Simulation summary

1. Bi1 Sb3 Sn2 Te8 [Cm], under biaxial strain of +0.75% in the (100) plane: rev-vdW-DF2 largest Te–ligand distance in the first coordination shell 3.255 Å, (100) out-of-plane strain -0.822 %
2. cadmium hafnium tin oxide Cd$_4$HfSnO$_8$ [P2/m]: MACE-MPA-0 (machine-learned potential) formation enthalpy -1.8 eV/atom